Formula  Symmetry  Case  Functional  Longitudinal speed of sound in a polycrystal [km/s]  Transverse speed of sound in a polycrystal [km/s]  Elastic Debye temperature [K]  measured
IrAsSe  P213  -  PET-OMAD-S (machine-learned potential)  5.131  3.021  384.0  -
Sc2LuMg3  P-3m1  -  PBEsol  4.659  2.613  302.8  -
rock-salt CdTe  Fm-3m  -  PBEsol  3.418  1.731  192.4  CdTe (cubic, F-43m): Debye temperature 162 K (300 K); CdTe (zincblende, F-43m): longitudinal speed of sound 3.4 km/s (300 K), transverse speed of sound 1.7 km/s (300 K)
cubic zinc telluride  -  +2% uniaxial strain parallel to [111]  PBEsol  3.776  2.057  224.3  unstrained ZnTe (F-43m): longitudinal speed of sound 3.8 km/s (298 K); unstrained ZnTe (zincblende, F-43m): Debye temperature 223 K (from elastic constants, low-temperature limit)
AlAu2Li  Fm-3m  -  PET-OMAD-S (machine-learned potential)  3.561  1.741  236.4  -
Sn3SiO8  Immm  -  PBEsol  7.126  3.755  560.6  -
AlBP2  P3m1  (11-20) biaxial strain, ε = +1%  PBEsol  8.718  5.255  686.5  -
rock-salt scandium nitride  Fm-3m  under 3 GPa pressure  PET-OMAD-S (machine-learned potential)  9.827  6.182  912.0  ScN (Fm-3m) at ambient pressure: Debye temperature 721 K
TlCa  R-3m  -  PET-OMAD-S (machine-learned potential)  2.771  1.474  161.5  -
In3Lu  Pm-3m  -  PET-OMAD-S (machine-learned potential)  3.095  1.453  170.7  Debye temperature 151 K (single crystal, Grüneisen-Bloch fit to resistivity)
Ag3Mg2Li  P-3m1  -  LDA  4.086  1.986  262.6  -
Al4P3N  P-43m  -  PET-OMAD-S (machine-learned potential)  8.163  4.506  577.0  -
zinc-blende indium phosphide  -  -  PBEsol  4.811  2.605  294.7  longitudinal speed of sound 5.13 km/s (zincblende, 300 K), transverse speed of sound 3.08 km/s, Debye temperature 321 K (zincblende, 0 K)
bcc thallium  -  -  PET-OMAD-S (machine-learned potential)  1.867  0.689  76.27  Tl (P63/mmc): transverse speed of sound 480 m/s, Debye temperature 90 K (calorimetric, fit at T near theta/2); Tl (hcp, P63/mmc): longitudinal speed of sound 1630 m/s
galena (lead sulfide)  Fm-3m  under 2 GPa pressure  LDA  3.864  2.108  242.2  PbS (Fm-3m) at ambient pressure: longitudinal speed of sound 3.45 km/s (300 K, ultrasonic pulse-echo), Debye temperature 227 K (200 K, calorimetric); PbS (NaCl type, Fm-3m) at ambient pressure: transverse speed of sound 1910 m/s